DFT results

At the r2SCAN + harmonic transition-state theory level, a Ge•(Si₂Ge) dangling bond near the relaxed Si0.75Ge0.25(001)/SiO2 boundary (1.4 Å into the Si0.75Ge0.25 from interface 1, total charge +1, reaction: Ge-H + H in a bond of the channel → bare Ge + H2) (remark: one path at one site in one model; only H's modes are counted; no tunnelling; the same calculation in HSE06 missed its lab check) shows a kH/kD for the reverse reaction at 125 °C of 3.0 and a kH/kD for the reverse reaction at 400 °C of 2.4.